Within RPBE ΔSCF on r2SCAN+rVV10 geometries, a Cl atom (bonded to B) of intact adsorbed BCl3 on Ru(0001), with a quarter layer of O in hcp hollows (2×2) (coverage 0.99 per nm²) (remark: not checked against measurements; at best metastable, as a reacted form is lower) is found to have a core-level Cl 2p3/2 binding-energy shift (relative to Cl bonded to B in gaseous BCl3, after adding the adsorbate-free surface's work function) of -3.00 eV.
Within PBEsol ΔSCF on r2SCAN+rVV10 geometries, a Cl atom (in BCl2; bonded to B; one of 2 alike) of reacted BCl3 (split into BCl2 (on O) and Cl (on Si)) on dried amorphous SiO2, with strained, exposed Si and 1.4 free OH per nm² (coverage 0.69 per nm²) (remark: not checked against measurements; one small patch, and a learned potential made the glass; the surface is metastable, as it has a lower form; other products may be lower) is found to have a core-level Cl 2p3/2 binding-energy shift (relative to Cl bonded to B in gaseous BCl3) of -0.87 eV.
A Cl atom (in ClMoO2; bonded to Mo, and to Ti of the surface) of the adsorbed product of the step MoO2Cl2 → MoO2Cl* + Cl* on pristine anatase TiO2(101) (coverage 0.86 per nm²) was studied in HSE06 ΔSCF on r2SCAN+rVV10 geometries (remark: not checked against measurements; the product may have lower forms), where its core-level Cl 2p3/2 binding-energy shift (relative to Cl bonded to Mo in gaseous MoO2Cl2) equals -1.33 eV.
Within PBEsol ΔSCF on r2SCAN+rVV10 geometries, a Cl atom (in Cl5Si2; bonded to Si; one of 5 alike) of the adsorbed product of the step O-H* + Si2Cl6 → O-Si(SiCl3)Cl2* + HCl (SiCl3 = trichlorosilyl) on amorphous InGaZnO4 with 6.9 OH groups/nm² (coverage 0.86 per nm²) (remark: not checked against measurements; one small patch, and a learned potential made the glass; the surface is metastable, as it has a lower form; the product may have lower forms) is found to have a core-level Cl 2p3/2 binding-energy shift (relative to Cl bonded to Si in gaseous Si2Cl6) of -1.41 eV.
A Cl atom (in Cl3Hf; bonded to Hf) of the adsorbed product of the step N-H* + HfCl4 → N-HfCl3* + HCl on NH2- and NH-covered beta-phase Si3N4(10-10) (4.5 and 4.5 per nm², respectively) (coverage 0.76 per nm²) was studied in r2SCAN ΔSCF on r2SCAN+rVV10 geometries (remark: not checked against measurements; the product may have lower forms), where its core-level Cl 2p3/2 binding-energy shift (relative to Cl bonded to Hf in gaseous HfCl4) equals -2.34 eV, its initial-state part of the Cl 2p3/2 shift (relative to Cl bonded to Hf in gaseous HfCl4) equals -1.46 eV and its final-state (screening) part of the Cl 2p3/2 shift (relative to Cl bonded to Hf in gaseous HfCl4) equals -0.88 eV.
Within r2SCAN ΔSCF on r2SCAN+rVV10 geometries, a Cl atom (bonded to Ir of the surface) of reacted SiMe3Cl (split into C3H9Si (on O) and Cl (on Ir)) on (111) surface of iridium with 25% of its fcc hollows occupied by oxygen in a 2×2 superstructure (coverage 0.98 per nm²) (remark: not checked against measurements; other products may be lower) is found to have a core-level Cl 2p3/2 binding-energy shift (relative to Cl bonded to Si in gaseous SiMe3Cl, after adding the adsorbate-free surface's work function) of -2.58 eV, an initial-state part of the Cl 2p3/2 shift (relative to Cl bonded to Si in gaseous SiMe3Cl, after adding the adsorbate-free surface's work function) of 0.62 eV and a final-state (screening) part of the Cl 2p3/2 shift (relative to Cl bonded to Si in gaseous SiMe3Cl, after adding the adsorbate-free surface's work function) of -3.20 eV.
A Cl atom (bonded to Si, and to Hf of the surface; Cl-Si 2.14 Å, Cl-surface Hf 2.99 Å) of intact adsorbed Si(nPr)Cl3 on hydroxylated monoclinic HfO2(-111), with 2.3 terminal OH and 2.3 bridging OH per nm² (coverage 0.76 per nm²) was studied in PBEsol ΔSCF on r2SCAN+rVV10 geometries (remark: not checked against measurements; at best metastable, as a reacted form is lower), where its core-level Cl 2p3/2 binding-energy shift (relative to Cl bonded to Si in gaseous Si(nPr)Cl3) equals -1.28 eV.
A Cl atom (bonded to Si of the surface; one of 2 alike) of reacted WCl6 (split into Cl4W (on Ni and Si) and 2 × Cl (on Si)) on bare NiSi(010), in the setting Pnma, whose b is the shortest axis (coverage 0.89 per nm²) was studied in r2SCAN ΔSCF on r2SCAN+rVV10 geometries (remark: not checked against measurements; the thin slab distorts; the surface is metastable, as it has a lower form; other products may be lower), where its core-level Cl 2p3/2 binding-energy shift (relative to Cl bonded to W in gaseous WCl6, after adding the adsorbate-free surface's work function) equals -2.46 eV, its initial-state part of the Cl 2p3/2 shift (relative to Cl bonded to W in gaseous WCl6, after adding the adsorbate-free surface's work function) equals -0.82 eV and its final-state (screening) part of the Cl 2p3/2 shift (relative to Cl bonded to W in gaseous WCl6, after adding the adsorbate-free surface's work function) equals -1.64 eV.
A Cl atom (in Cl2Zr; bonded to Zr; one of 2 alike) of reacted ZrCl4 (split into Cl2Zr (on Si) and 2 × Cl (on Si)) on bare Si(100) in the p(2×2) buckled-dimer reconstruction (coverage 0.85 per nm²) was studied in PBEsol ΔSCF on r2SCAN+rVV10 geometries (remark: not checked against measurements; other products may be lower), where its core-level Cl 2p3/2 binding-energy shift (relative to Cl bonded to Zr in gaseous ZrCl4) equals -2.16 eV.
Within HSE06 ΔSCF on r2SCAN+rVV10 geometries, a Cl atom (in Cl2Hf; bonded to Hf, and to Zn of the surface; one of 2 alike) of the adsorbed product of the step HfCl3* → HfCl2* + Cl* (earlier: HfCl4 dissociates at its bond to Cl) on adsorbate-free wurtzite-type ZnO(10-10) (coverage 0.75 per nm²) (remark: not checked against measurements; the product may have lower forms) is found to have a core-level Cl 2p3/2 binding-energy shift (relative to Cl bonded to Hf in gaseous HfCl4) of -2.05 eV.
Within HSE06 ΔSCF on r2SCAN+rVV10 geometries, a Cl atom (bonded to Al; accepting an H bond from O; one of 3 alike) of intact adsorbed AlCl3 on amorphous Al2O3 with 7.2 OH groups/nm² (coverage 0.90 per nm²) (remark: not checked against measurements; one small patch, and a learned potential made the glass; the surface is metastable, as it has a lower form; a bond of the surface opens) is found to have a core-level Cl 2p3/2 binding-energy shift (relative to Cl bonded to Al in gaseous AlCl3) of -2.20 eV.
Within RPBE ΔSCF on r2SCAN+rVV10 geometries, a Cl atom (bonded to Ta; Cl-Ta 2.26 Å; one of 2 alike) of intact adsorbed TaCl5 on Mo(110) slab with a p(2×1) array of O adatoms in threefold-coordinated hollows (½ monolayer) (coverage 0.89 per nm²) (remark: not checked against measurements; at best metastable, as a reacted form is lower) is found to have a core-level Cl 2p3/2 binding-energy shift (relative to Cl bonded to Ta in gaseous TaCl5, 2.32 Å from its heavy neighbour, after adding the adsorbate-free surface's work function) of -1.62 eV.
A Cl atom (in Cl4Mo; bonded to Mo, and to 3 Co of the surface) of reacted MoCl5 (split into Cl4Mo (on Co) and Cl (on Co)) on adsorbate-free Co (0001) facet (coverage 1.19 per nm²) was studied in PBEsol ΔSCF on r2SCAN+rVV10 geometries (remark: not checked against measurements; other products may be lower), where its core-level Cl 2p3/2 binding-energy shift (relative to Cl bonded to H in gaseous HCl, after adding the adsorbate-free surface's work function) equals -3.25 eV.
Within PBEsol ΔSCF on r2SCAN+rVV10 geometries, a Cl atom (in ClZn; bonded to Zn) of reacted ZnCl2 (split into ClZn (on Cu) and Cl (on Cu)) on adsorbate-free Cu (111) facet (coverage 1.14 per nm²) (remark: not checked against measurements; other products may be lower; a charge-transfer final state, so the main line may lie higher) is found to have a core-level Cl 2p3/2 binding-energy shift (relative to Cl bonded to Zn in gaseous ZnCl2, after adding the adsorbate-free surface's work function) of -3.48 eV.
A Cl atom (bonded to Sn of the surface) of the adsorbed product of the step MoO2Cl2 → MoO2Cl* + Cl* on clean (110) face of SnO2 in the rutile structure (coverage 0.78 per nm²) was studied in PBEsol ΔSCF on r2SCAN+rVV10 geometries (remark: not checked against measurements; the product may have lower forms), where its core-level Cl 2p3/2 binding-energy shift (relative to Cl bonded to Mo in gaseous MoO2Cl2) equals -2.50 eV.
A Cl atom (bonded to Mo, and to Al of the surface; one of 2 alike) of intact adsorbed MoO2Cl2 on adsorbate-free Al (111) facet (coverage 0.91 per nm²) was studied in PBEsol ΔSCF on r2SCAN+rVV10 geometries (remark: not checked against measurements; partly dissociated, with a bond stretched by over 18%; at best metastable, as a reacted form is lower), where its core-level Cl 2p3/2 binding-energy shift (relative to Cl bonded to Mo in gaseous MoO2Cl2, after adding the adsorbate-free surface's work function) equals -3.81 eV.